First-principles data

When Zn on In's site next to interstitial H in bixbyite In2O3 (Ia-3) (in its lowest form at each charge) is calculated with HSEsol (remark: not checked against measurements), the relaxation volume of the defect with charge 0 is -1.7 Å³, the (dE_f/dε_∥)_min over orientations, (001) biaxial strain, tension positive, q = 0 is -12 meV/%, the largest (most positive or least negative) strain derivative of the formation energy among defect orientations, (001) biaxial tension, q = 0 is 77 meV/%, the minimum ∂E_form/∂ε over orientations, uniaxial tension along [110] with lateral relaxation, charge state 0 is -13 meV/% and the strain derivative of the defect formation energy for uniaxial stress along [110] (tensile strain positive), charge state 0, maximum over defect orientations is 40 meV/%. We ran DD-r2SCAN on the B(Si)-C(Si) associate in zinc-blende SiC (most favourable atomic arrangement for each defect charge) (remark: not checked against measurements) and found that its relaxation volume of the defect with charge 0 is -13.2 Å³, its (dE_f/dε_∥)_min over orientations, (001) biaxial strain, tension positive, q = 0 is 219 meV/%, its largest (most positive or least negative) strain derivative of the formation energy among defect orientations, (001) biaxial tension, q = 0 is 281 meV/%, its minimum ∂E_form/∂ε over orientations, uniaxial tension along [110] with lateral relaxation, charge state 0 is 69 meV/% and its strain derivative of the defect formation energy for uniaxial stress along [110] (tensile strain positive), charge state 0, maximum over defect orientations is 181 meV/%. When the Mg(Sc)-Zr(Sc) associate in cubic Sc₂O₃ (most favourable atomic arrangement for each defect charge) is calculated with DD-r2SCAN (remark: not checked against measurements), the relaxation volume of the defect with charge 0 is -0.1 Å³, the (dE_f/dε_∥)_min over orientations, (001) biaxial strain, tension positive, q = 0 is 1 meV/%, the largest (most positive or least negative) strain derivative of the formation energy among defect orientations, (001) biaxial tension, q = 0 is 3 meV/%, the minimum ∂E_form/∂ε over orientations, uniaxial tension along [110] with lateral relaxation, charge state 0 is -6 meV/% and the strain derivative of the defect formation energy for uniaxial stress along [110] (tensile strain positive), charge state 0, maximum over defect orientations is 6 meV/%. We ran DFT (r2SCAN) on interstitial C in RhSi (Pnma) (another low site, C next to 3 Si and 2 Rh, 1.43 Å from the nearest ideal Rh site) (remark: rough, from a coarse k-mesh) and found that its trace of the relaxation volume tensor is 9.6 Å³. We ran DFT (r2SCAN) on diffusion of interstitial F in hexagonal Ta₅N₆ (#193) (highest-energy transition state of 3D migration, F with 2 Ta and 4 N neighbors, host Ta off-site) (remark: the real crystal is probably full of vacancies, unlike this ideal one; rough, from a coarse k-mesh) and found that its trace of the relaxation volume tensor is 16.5 Å³. We ran HSEsol on the point defect Pd(Zn) in wurtzite ZnO (#186) (most favourable atomic arrangement for each defect charge) (remark: not checked against measurements) and found that its relaxation volume for q = -1, E_F at the VBM is 5.1 Å³, its relaxation volume ΔV_rel of the -1 charge state, Fermi energy at the conduction band edge is 2.7 Å³, its strain derivative of the defect formation energy, dE_f/dε, for biaxial tension in the (001) plane, q = -1, E_F at the VBM is -86 meV/%, its lowest slope of formation energy vs. tensile strain among defect orientations, uniaxial stress along [100], charge -1, Fermi level at the valence band maximum is -49 meV/% and its maximum strain derivative of the defect formation energy over orientations, uniaxial tension along [100], charge state -1, Fermi level at the VBM is -10 meV/%. When Hg on Sn's site in rutile SnO2 (P42/mnm) (in its lowest form at each charge) is calculated with DD-r2SCAN (remark: not checked against measurements), the relaxation volume of the defect with charge 0 is 4.2 Å³. We ran hybrid DFT (HSE06) on the point defect Agᵢ in hafnon (HfSiO₄) (in the lowest-lying minimum on its diffusion path) (remark: a rival form or path lies close; not checked against measurements) and found that its relaxation volume of the defect with charge 0 is 15.1 Å³.